wurtzite GaN (P63mc), Fe on Ga's site next to P on N's site, charge -1, spin 2, about Cs symmetry, nucleus: N with 4 Ga at 1.95 to 1.98 Å, 2.79 Å from the atom with the most spin by r²SCAN on HSE06 geometries -> e²Qq/h (¹⁴N) 0.11 MHz, net spin within the atom's Voronoi cell 0.028 electrons